Compound, Space group, System, Method, Remark, Result
AlN, P63mc, "wurtzite structure, in uniaxial strain normal to (11-20), lateral lattice held", DFT-r2SCAN, -, "bond distance r_Al–N (bond with the largest elongation, ε_tensile = 15%) 2.045 angstrom; bond distance r_Al–N (bond with the largest elongation, ε_tensile = 18%) 2.085 angstrom; bond distance r_Al–N (bond with the largest elongation, ε_tensile = 21%) 2.128 angstrom"
Si0.5Ge0.5(100)-2×1 with 1 ML of H (one on every dimer atom), -, "O atom (in C2H5O2; bonded to H and C) of reacted acetic acid (turned into C2H5O2 (with H from the slab, on Si)), θ = 0.82 nm⁻²", r2SCAN ΔSCF on r2SCAN+rVV10 geometries, one random arrangement of the alloy; other products may be lower, BE(O 1s) relative to E_vac of the surface prior to adsorption (single-line experimental calibration) 537.66 eV
bare Ru(0001) as against amorphous SiO2 with 4.1 × 10¹⁴ OH/cm², -, "initial uptake of bis(cyclopentadienyl)ruthenium after the inhibitor butylphosphonic acid (100 Pa; a full layer wherever it stays), precursor partial pressure 10 Pa", transition-state theory on rev-vdW-DF2//r2SCAN+rVV10 (no better than guessing on published processes), "this method missed its lab check on sticking probabilities; first steps on ideal surfaces, not a film's selectivity; one patch of a glass that a learned potential made; the slab has a lower form; this approach missed its lab check on selectivity; uptake on Ru(0001) is rough", log10 of the Ru(0001)/SiO2 uptake rate ratio at 150 °C -27.6; log10 of the Ru(0001)/SiO2 uptake rate ratio at 250 °C -22.2
uncovered TiN(100) vs. amorphous Si3N4 functionalized with NH2 at 4.3/nm² and NH at 4.3/nm², -, "initial uptake of tricarbonyl(trimethylenemethane)ruthenium after the inhibitor butanethiol (100 Pa; a full layer wherever it stays), precursor partial pressure 10 Pa", transition-state theory on optB88-vdW//r2SCAN+rVV10 (no better than guessing on published processes), "r2SCAN+rVV10 missed its lab check on sticking probabilities; first steps on ideal surfaces, not a film's selectivity; one patch of a glass that a learned potential made; the limits are for a further step that takes 1 s or no time; the slab has a lower form; this approach missed its lab check on selectivity; uptake on TiN(100) may be too low", lower bound on log10 of the TiN(100):Si3N4 uptake-rate ratio at 150 °C -55.7; lower bound on log10 of the TiN(100):Si3N4 uptake-rate ratio at 250 °C -45.4; lower bound on log10 of the TiN(100):Si3N4 uptake-rate ratio at 350 °C -38.5; upper limit of log10 of the uptake rate on TiN(100) over that on Si3N4 at 150 °C -50.9; upper limit of log10 of the uptake rate on TiN(100) over that on Si3N4 at 250 °C -40.1; upper limit of log10 of the uptake rate on TiN(100) over that on Si3N4 at 350 °C -34.0
gaseous SiMe3(NEtMe), -, name: (ethylmethylamino)trimethylsilane, B2GP-PLYP-D3(BJ)//ωB97X-D3(BJ), not checked against measurements, vertical ionisation energy (VIE) 7.89 eV; first adiabatic ionization energy 7.42 eV
Mo, Im-3m, "randomly placed Si atoms on Mo sites, 3.0 per 100 lattice sites", DFT-PBEsol, -, smallest nearest-neighbour separation between silicon atoms 2.83 angstrom; minimum Si–Mo nearest-neighbor distance 2.65 angstrom; smallest nearest-neighbour separation between molybdenum atoms 2.65 angstrom
"substitutional gallium (Ga_Al) near the interface in an amorphous Al2O3-on-InGaZnO4 stack, both layers amorphous", -, "site in the amorphous Al2O3 film, 0.5 Å off interface 1, CN = 4 (O)", DFT-HSE06, one site in one model; shallow levels aren't counted, stable charge state across the a-InGaZnO4 band gap 0.00 e
oxygen vacancy (V_O) in amorphous InGaZnO4 quenched at 3 K/ps, -, model 3 (168 atoms/cell), r2SCAN + transition-state theory, a learned potential made the glass; not checked against measurements, "log10 D_eff [cm²/s] (T = 100 °C, E_F = CBM, trapping at q = 0) -17.7; log10 D_eff [cm²/s] (T = 200 °C, E_F = CBM, trapping at q = 0) -14.3; log10 D_eff [cm²/s] (T = 300 °C, E_F = CBM, trapping at q = 0) -12.2; log10 D_eff [cm²/s] (T = 400 °C, E_F = CBM, trapping at q = 0) -10.6"
the intermediate in the aqueous oxidation of the Si-Si bond of SiH(OH)-SiH2 in the ring SiH(OH)(SiH2)3 (a cluster model of amorphous silicon) by peracetic acid, -, "3 further explicit waters, etchant at 1 mol/L, multistep oxidation; at this point: adduct", ωB97M-V/SMD//B3LYP-D4, -, Si(central)–Si(leaving) Wiberg index 0.88; IAO net charge q(Si) of the central atom 0.87 e; leaving-silicon IAO charge 0.13 e
CoSi2, Fm-3m, Zr on Si's site, LAK + defect scattering theory, not checked against measurements, specific residual resistivity (dilute limit) 15.1 μΩ cm per at.%
m-zirconium(IV) oxide, -, "carbon interstitial defect, charge -1, spin 1/2, about C1 symmetry, nucleus: O with 3 Zr at 2.04 to 2.16 Å, 2.67 Å from the atom with the most spin", PBEsol on HSE06 geometries, this charge is never the stable one, isotropic ¹⁷O HFCC -9.78 MHz; ¹⁷O anisotropic HFCC A_aniso (A∥ = A_iso + 2A_aniso) -5.34 MHz; C_Q(¹⁷O) 0.57 MHz; spin density integrated over the atom's Voronoi cell 0.036 electrons
GaN, P63mc, "ordered alloy with Fe on 1 of 8 Ga sites, wurtzite structure, neutral Ga7FeN8 cell of symmetry P3m1, in tension along [0001], other stresses relaxed", DFT-r2SCAN, -, total magnetization per 16-atom cell under 0% tensile strain 5 μB; total magnetization per 16-atom cell under 1% tensile strain 5 μB; total magnetization per 16-atom cell under 2.5% tensile strain 5 μB; total magnetization per 16-atom cell under 5% tensile strain 5 μB; total magnetization per 16-atom cell under 7.5% tensile strain 5 μB; total magnetization per 16-atom cell under 10% tensile strain 5 μB
V_O at the 180° (010) domain wall in orthorhombic Pca2_1 HfO2, -, "Pbca-type wall with reversed tetragonal displacements and in-register polar layers, defect of charge +1 at fractional coordinates (0.25, 0.25, 0.25) of the nonpolar parent, 4-fold oxygen site, wall area per defect 53 Å²", LDA on r2SCAN+rVV10 geometries, "not checked against measurements; uncorrected for its images' field, which can attract the wall", "defect binding energy at the domain wall, where positive values favor binding -0.001 eV; magnitude of the energy change of the defect from one domain to the other 0.000 eV"
"HNEt2 adsorbed on bare NiSi(010), in the setting Pnma, whose b is the shortest axis", -, "undissociated, 0.89 molecules/nm²", r2SCAN+rVV10, "the thin slab distorts; the surface is metastable, as it has a lower form", "Q_Bader(adsorbate), net -0.07 e; Δφ upon adsorption -1.21 eV"
CH3CCHCCH2* on Al/Sc-terminated Al3Sc(111), -, -, rev-vdW-DF2, -, shortest C–Sc bond length between adsorbate and surface 2.37 angstrom; shortest C–Al bond length between adsorbate and surface 2.02 angstrom; shortest H–Sc bond length between adsorbate and surface 2.15 angstrom; longest intra-adsorbate C-C bond length 1.53 angstrom
clean ruthenium (0001) surface, -, "reaction HfCp2Cl2 → C10H9Cl2Hf* + H* (by C-H scission; HfCp2Cl2 = dichlorobis(cyclopentadienyl)hafnium) at a full inhibitor layer of aniline (bound by aniline → C6H6N* + ½ H2; 1.9 per nm²), supercell area 1.57 nm², p_gas = 10 Pa", transition-state theory on r2SCAN+rVV10, not checked against measurements; assumes that the H is carried off; with estimated vibrations, "log10 of the net turnover frequency in s⁻¹ at 150 °C, neglecting competing reactions 4.1; log10 of the net turnover frequency in s⁻¹ at 250 °C, neglecting competing reactions 4.0; log10 of the net turnover frequency in s⁻¹ at 350 °C, neglecting competing reactions 3.7"
Al3N4Y, #8, "boron replacing aluminum, ordered-alloy cell, site 2a, N coordination number 4, mean interatomic distance to these N atoms 1.92 Å", DFT-HSE06, this charge state isn't settled, "closest boron–nitrogen distance, charge state -1 1.46 angstrom; magnitude of the B displacement from its lattice site for defect charge -1 0.89 angstrom"
clean tungsten (110) surface, -, "reaction Hf(NMe2)4 → Hf(NMe2)3* + NMe2* (Hf(NMe2)4 = tetrakis(dimethylamido)hafnium) at a full inhibitor layer of ethanethiol (bound by EtSH → C2H5S* + ½ H2; 6.1 per nm²), supercell area 1.48 nm², p_gas = 10 Pa", transition-state theory on rev-vdW-DF2//r2SCAN+rVV10, "not checked against measurements; from a constrained structure, not a true saddle; the inhibitors move aside, over an unknown barrier; with estimated vibrations", "log10 of the first-order rate constant for reaction of the adsorbed species, in s⁻¹, at 250 °C -29.9"
the gas-phase reaction [GaMe2Br]2 → 2 GaMe2Br, -, -, a collision-limit estimate on r2SCAN-D4//PBE0-D3(BJ), not checked against measurements, "upper-bound log10 k(p→∞) at 200 °C, with k in s⁻¹ 7.8; upper-bound log10 k(p→∞) at 300 °C, with k in s⁻¹ 9.7; upper-bound log10 k(p→∞) at 400 °C, with k in s⁻¹ 11.0"
gas-phase dissociative electron attachment e⁻ + GaMe(SMe) → Ga(SMe)⁻ + CH3, -, -, r2SCAN-D4//ωB97X-D3(BJ), not checked against measurements, thermochemical threshold E_th(0 K) 0.75 eV
a-InGaZnO (In:Ga:Zn = 3:1:2), -, "O atom (bonded to 3 In and 1 Zn; 3.46 Å from the defect) at an O vacancy holding one H (charge +1; as H on metal; the missing O was bonded to 1 In, 1 Ga and 2 Zn; nearest metals Zn at 2.0 Å, Zn at 2.0 Å, In at 2.5 Å, Ga at 2.9 Å and Ga at 3.2 Å)", HSE06 on r2SCAN geometries, such values missed their lab check; a learned potential made the glass, ¹⁷O QCC (C_Q) -2.47 MHz
H-terminated Si(111) with one H per top-layer Si atom, -, "etch step (*Si)Si(OH)3 + H2O(g) → *SiH + Si(OH)4(g) (H2O breaking the last Si-Si back bond), lateral cell area of 1.15 nm²", ωB97M-V//r2SCAN+rVV10, not checked against measurements; the reference surface relaxed to a lower form, "E_ads before reaction (negative = bound) -0.47 eV; overall reaction energy, separated reactants to separated products -0.87 eV; energy of the adsorbed products relative to the separated reactants, before desorption -1.15 eV; reaction energy of the product desorption step 0.28 eV"
reaction AlH(EtCp)* → AlH* + (EtCp)* on Al-terminated RuAl(100), -, -, optB88-vdW//rev-vdW-DF2, the same calculation in rev-vdW-DF2 missed its lab check; DFT didn't follow the whole path, "intrinsic activation energy of the surface step, from the adsorbed reactant 0.41 eV"
elementary step SiBr2CH3* + * → SiBrCH3* + Br* on C54-TiSi2(111) with Si termination, -, -, rev-vdW-DF2, this method missed its lab check, "intrinsic activation energy of the surface step, from the adsorbed reactant 0.10 eV"
"near-interface regular Hf–O bond, a-HfO2 on a-In3GaZn2O8", -, "1.7 Å into the amorphous HfO2 from interface 1, total charge 0, reaction: among the atoms of Hf-O + H2, a step that breaks Zn-O and H-H and forms In-H, Zn-O and O-H", DFT-HSE06, one path at one site in one model; not checked against measurements, formation energy of the initial state from the neutral site and gas-phase H2 0.34 eV; ΔE_FS vs. neutral site + H2(g) 0.11 eV
gaseous AlMe2(OAc), -, name: (acetato)dimethylaluminium, ωB97X-D3(BJ), -, centre-to-ligand Al–C distance 1.946 angstrom; centre-to-ligand Al–O distance 1.923 angstrom; ∠C–Al–C 125 degrees; C–Al–O angle 112 degrees; ∠O–Al–O 69 degrees
titanium, #194, Sn substituting for Ti at the I2 intrinsic stacking fault on (0001), DFT-r2SCAN, this method probably overstates the magnetism, magnetic moment of Sn at the site nearest the fault plane 0.00 μB
a-InGaZnO (In:Ga:Zn = 1:3:2), -, "O atom (bonded to 2 Ga and 1 Zn; 2.21 Å from the defect) at interstitial H (charge -1; as a hydroxyl; nearest metals Ga at 2.4 Å, Zn at 2.6 Å, In at 3.0 Å, Ga at 3.1 Å and Zn at 3.3 Å)", HSE06 on r2SCAN geometries, "such values missed their lab check; a learned potential made the glass; metals trap two of the electrons, and in HSE06 such forms are almost never as stable as charge +1; includes a lasting rearrangement of the glass", ¹⁷O QCC (C_Q) 5.58 MHz
gaseous CF3C(OH)CHCO, -, -, ωB97M-V//ωB97X-D3(BJ), not checked against measurements, adiabatic electron affinity including structural rearrangement of the anion 3.54 eV
"indium gallium oxide (amorphous, 1 In per 1 Ga)", -, "Ga atom (bonded to 4 O at 1.82 to 1.92 Å), pristine, quenched model 3", r2SCAN with semicore states, such values missed their lab check; a learned potential made the glass, ⁷¹Ga quadrupole coupling C_Q (eQV_zz/h) 25.4 MHz
"SiClF2* ⟶ SiClF* + F* at the Si-terminated (011) facet of RhSi (MnP structure type, lattice constants b < a < c)", -, -, harmonic transition-state theory on rev-vdW-DF2, this method missed its lab check on barriers, "decadic logarithm of the forward rate coefficient in s⁻¹ at 200 °C 10.1; decadic logarithm of the forward rate coefficient in s⁻¹ at 300 °C 10.5; decadic logarithm of the forward rate coefficient in s⁻¹ at 400 °C 10.8; log10 of the reverse rate coefficient in s⁻¹ per surface site at 300 °C, for unit coverages of the reacting species 7.3"
Mg/Mo co-substituted wurtzite AlN with cation-site fractions of 6.25% Mg and 2.08% Mo, -, "zero stress, one Al44Mg3MoN48 special quasirandom structure (SQS), single-domain", r2SCAN+rVV10, not checked against measurements, "piezoelectric tensor component e33 1.67 C/m²; piezoelectric tensor component e31 -0.61 C/m²; piezoelectric tensor component e15 -0.29 C/m²; effective piezoelectric stress coefficient e31,f of a clamped film -1.14 C/m²"